Crystal; Symmetry; System; Functional; Remark; Calculated widest gap near the Fermi level [eV]; Calculated gap between filled and empty levels [eV]
Th2S2SeH2; -; bismuth incorporated on the selenium sublattice (BiSe) in a sheet, 1/4 substitution; HSE06; doubtful: differences from other cells or methods may come from unequal k-meshes, smearings or other settings; 2.281; 0.434
Cd5Zn3S7Te; Cm; -; SOGGA11-X; -; 3.751; 3.751